compound; symmetry; functional; result
orthorhombic Y4Ir3Ge; Pmm2; DFT (r2SCAN); Fermi-level density of states g(EF) in the presence of SOC 0.51 per eV per atom
tetragonal Sc2MnPt3Si4; P-4m2; DFT (r2SCAN); "Fermi-level density of states g(EF) in the presence of SOC 0.34 per eV per atom; atomisation energy per atom including spin-orbit effects 5.48 eV per atom"
orthorhombic La5CoAu2N; Cmc2_1; DFT (r2SCAN); Fermi-level density of states g(EF) in the presence of SOC 0.66 per eV per atom
HfTi3N2; Amm2; DFT (r2SCAN); "Fermi-level density of states g(EF) in the presence of SOC 0.46 per eV per atom; atomisation energy per atom including spin-orbit effects 6.33 eV per atom"